First-principles data

Cs2AlF7 (P4/mmm) by DD-r2SCANH with spin-orbit coupling → difference between the lowest direct and fundamental band gaps (E_dir − E_g) in DD-r2SCANH 0.15 eV
LaCoH6 (R-3m) by DD-r2SCANH with spin-orbit coupling → difference between the lowest direct and fundamental band gaps (E_dir − E_g) in DD-r2SCANH 0.25 eV